Calculated properties

formula; symmetry; system; theory; remark; result
the aqueous equilibrium [Zn(C6H4O2)(H2O)4] + C6H4O2²⁻ ⇌ [Zn(C6H4O2)2(H2O)]²⁻ + 3 H2O; -; ligand, in any protonation state: catecholate; PBE0-D3(BJ)/SMD//B3LYP-D4 with 12 explicit outer waters; "the same calculation in ωB97M-V/SMD missed its lab check; the method's mean absolute error on like measurements is 2.2 log units"; binding constant expressed as log10 K at 25 °C 11.3
α-cristobalite SiO2(101) with 4.9 single silanols per nm²; -; "C atom (in C9H24HfN3O3; bonded to 3 H and N; one of 3 alike) of the adsorbed product of the step O-Hf(NEtMe)3* + O3 → O-Hf(NEtMe)2(NMeCHMe-OOOH)* (earlier: Hf(NEtMe)4 binds at O-H and loses NEtMe as HNEtMe), coverage 0.61 per nm²"; r2SCAN ΔSCF on r2SCAN+rVV10 geometries; "not checked against measurements; the product may have lower forms"; "C 1s CLS (reference: C bound to 3 H and 1 N in gas-phase TEMAHf) 0.06 eV; C 1s BE shift due to initial-state effects, relative to C coordinated by 3 H and N in gas-phase TEMAH 0.49 eV; screening part of the C 1s CLS (ref. C bonded to 3 H and N in TEMAH gas) -0.43 eV"
aluminum nitride; #186; cleavage along a (10-10) plane decorated with H interstitials, wurtzite phase, H areal density 6.47 nm⁻², i.e. 1 per in-plane primitive cell, no net charge, cleavage between atomic layers separated by 1.79 Å, mixed Al/N termination on each side; r2SCAN; on a k-mesh that may miss the band edges; "calculated band gap at a rigid opening of 0.25 Å 1.07 eV; calculated band gap at a rigid opening of 0.45 Å 0.95 eV; calculated band gap at a rigid opening of 0.65 Å 0.84 eV; calculated band gap at a rigid opening of 0.9 Å 0.74 eV; calculated band gap at a rigid opening of 1.4 Å 0.71 eV; calculated band gap at a rigid opening of 2.2 Å 0.81 eV"
clean (110) facet of W; -; "methoxo(methyl)bis(methylcyclopentadienyl)hafnium adsorbed on a full inhibitor layer of ethanol (bound by EtOH → C2H5O* + ½ H2; 6.7 per nm²), less one molecule per cell,, 1.48 nm² supercell"; rev-vdW-DF2//r2SCAN+rVV10; "not checked against measurements; the reference layer relaxed to a lower form"; molecular E_ads, negative for exothermic adsorption -0.58 eV
Cu2O(100) with 5.6 bridging OH per nm² (a model of copper's native oxide); -; inhibitor layer of butanal (bound by butanal → C4H8O*), 1.43 nm² cell, 0.7 molecules per nm²; r2SCAN+rVV10; "sensitive to the site; this layer may not form"; "mean surface-adsorbate C-O bond length 1.53 angstrom; mean surface-adsorbate O-Cu bond length 1.82 angstrom; mean Bader charge of the largest adsorbed fragment of a molecule -0.13 e; change in the cell's dipole moment from the uninhibited surface (positive if its positive end points outward) 0.08 e Å"
low-density a-InGaZnO4 (ρ = 5.24 g/cm³); -; "In atom (neighbours O at 2.05, 2.09, 2.13, 2.16 and 2.27 Å; nearest metal Ga at 2.88 Å; 3.35 Å from the defect) at an O vacancy holding two H (charge +1; as two H on metals; the missing O was bonded to 2 Ga and 2 Zn; nearest metals Ga at 1.8 Å, Zn at 2.1 Å, Ga at 2.7 Å, Zn at 3.0 Å and Zn at 3.6 Å)"; LAK on r2SCAN geometries; "a learned potential made the glass; the structure isn't a minimum in HSE06; this form is never the stable one in HSE06"; "s-projected atomic spin population (PAW sphere) -0.002 electrons; np↑ − np↓ within the atomic PAW sphere -0.002 electrons; d spin density integrated over the atom's PAW sphere 0.000 electrons"
a parallel bilayer of MoS2 sliding from AbA BcB to AbA CaC stacking; -; under a vertical pressure of 0.5 GPa, sites lettered from the bottom, anions in capitals; LDA; not checked against measurements; "lattice constant a (taken from the isolated layer and kept fixed) 3.120 angstrom; change in the electrostatic potential discontinuity, top-side minus bottom-side vacuum 187.3 mV; half the magnitude of the change in 2D out-of-plane polarization on switching 0.829 pC/m; energy barrier to lateral sliding of the layers 23.35 meV per unit cell; lateral sliding barrier divided by the in-plane cell area 2.769 meV/Å^2; peak shear stress between the layers 785 MPa"
bixbyite indium(III) oxide; #206; Ti_In-V_In, charge -1, spin 1/2, on the In site with 6 O at a mean 2.18 Å and the In site with 6 O at a mean 2.19 Å, about C1 symmetry, nucleus: In with 6 O at 2.11 to 2.23 Å, 2.23 Å from the atom with the most spin; PBEsol on HSE06 geometries; this charge is never the stable one; "NQCC of ¹¹⁵In 123 MHz; local spin population from Voronoi analysis -0.004 electrons"
AlN (wurtzite), Sc content 16.7% of all cation sites, adjacent basal planes filled in turn by Sc; -; free of stress, Al40Sc8N48 per cell, easiest unconstrained route found for 180° polarization switching in 48 formula units; HSE06 on r2SCAN+rVV10 geometries; -; calculated E_gap (at the transition state) 4.55 eV
B1-phase GaN with Sc occupying 41.7% of cation sites; -; no applied stress, one SQS realization with cell contents Ga28Sc20N48; HSE06 on r2SCAN+rVV10 geometries; not checked against measurements; "valence band edge relative to the wurtzite VBM, with levels aligned at the anions 0.72 eV; ΔCBM vs. wurtzite, anion alignment -0.49 eV"
aqueous cleavage of the Hf-O bond of Hf(OH)3-OZr(OH)3 (a cluster model of doped or mixed HfO2) by HF2⁻; -; 3 additional explicit water molecules, 1 M etchant, pathway in which the metal first binds the incoming group; PBE0-D3(BJ)/SMD//B3LYP-D4; "this method missed its lab check; includes the metal's uptake of water; the metal may hold too few waters; forms with a further bridge, which can be much lower, were left out"; "reactant-complex free energy at 25 °C, referenced to the free reactants -42.8 kJ/mol; first transition-state free energy referenced to the reactants at infinite separation (hafnium–fluorine bond formation, 25 °C) -22.2 kJ/mol; free energy of intermediate 1 (bond not yet cleaved, new ligand other than water bound to the metal) at 25 °C with respect to the separated reactants -82.8 kJ/mol; Gibbs free energy ΔG at 25 °C of the second transition state, in which the Hf–F bond forms and hydrogen is transferred, referenced to infinitely separated reactants -51.8 kJ/mol; Gibbs free energy of the second intermediate (bond intact, new non-water ligand on the metal) relative to the separated reactants at 25 °C -119.1 kJ/mol; free energy of the third transition state (2 hydrogen transfers) relative to the isolated reactants at 25 °C -86.0 kJ/mol"
the reaction Ru(tmm)(CO)3* → Ru(CO)3* + tmm* on Ru(0001) precovered with 10.1 O per nm²; -; 1.59 nm² cell, tmm: trimethylenemethane; rev-vdW-DF2; "this method missed its lab check on clean surfaces' barriers; the barrier may be far too high, as the path may not begin at the reactant's lowest pose; DFT didn't follow the whole path; the clean surface's value is doubtful; it binds differently on the clean surface"; coverage-induced shift of the transition-state energy from its clean-surface value, both relative to the gas phase 3.30 eV
the reaction Ir(C2H4)2(acac)* + H* → Ir(C2H4)2* + Hacac* on Ir(111); -; Hacac: acetylacetone (enol), acac: acetylacetonate; harmonic transition-state theory on RPBE//rev-vdW-DF2; only an estimate, as no saddle converged; "log10 of the forward rate coefficient in s⁻¹ per surface site at 200 °C, for unit coverages of the reactants 13.0; log10 of the forward rate coefficient in s⁻¹ per surface site at 300 °C, for unit coverages of the reactants 13.1; log10 of the forward rate coefficient in s⁻¹ per surface site at 400 °C, for unit coverages of the reactants 13.1; log10 of the site-normalized backward rate constant in s⁻¹ at unit coverages, 300 °C 7.3"
monoclinic zirconium dioxide; -; Cr_Zr center, total magnetization (μB): 0 for q = +2, 1 for q = +1; r2SCAN; "the same atoms are lower as another defect; the spin is unsure; a lower electronic state was found; such barriers missed their lab check, and real ones can be far lower"; Eb (Marcus), electron capture, q = +2 2.19 eV
FE PbTiO3 (tetragonal, P4mm, (001) orientation) contacted on both sides by TiN(001) electrodes shorted together; -; 16 cation planes thick, ending in TiO2 below and PbO above, rock-salt TiN strained to fit the film, abrupt single-domain model, polarized toward the top interface; PBEsol with a finer k-mesh on r2SCAN+rVV10 geometries; "the same calculation in HSE06 missed its lab check; the electrode is strained by up to 8.1%; sensitive to the k-mesh; carriers spilled into the film in r2SCAN+rVV10, so barriers and fields reflect a pinned band edge, not the interface"; "Schottky barrier for electrons ΦBn (P away from the contact) 0.02 eV; n-type Schottky barrier with polarisation pointing towards the interface -0.23 eV; hole barrier height for polarization directed away from the interface 1.66 eV; p-type SBH (polarization into the interface) 1.91 eV"
Ta; Im-3m; Zr on Ta's site; PBEsol; this method missed its lab check; "relaxation volume 3.5 Å3; strain derivative of the formation energy under tensile biaxial strain in the (110) plane -43 meV/%; strain derivative of the defect formation energy under uniaxial tension along [100] -12 meV/%"